BiFO6P2 in P-1 by r2SCAN+rVV10 => ΔEf -2.3 eV/atom
Ag2MgW in P2/m by r²SCAN => ΔEf -0.1 eV/atom
Ta2NbFe4Al in P4/mmm by r²SCAN => ΔEf -0.1 eV/atom
O4ReRu in P-42_1m by r²SCAN => ΔEf -1.4 eV/atom
AuGaS4Sr2 in P4_2/mmc, NM calculation by r²SCAN => ΔEf -1.5 eV/atom
Cd3Cu2O5 in C2/c by r2SCAN+U => ΔEf -1.1 eV/atom
Ga2O5Zn2 in Imma by r²SCAN => ΔEf -1.9 eV/atom
SiSb4 in P-3m1 by r2SCAN+rVV10 => ΔEf 0.1 eV/atom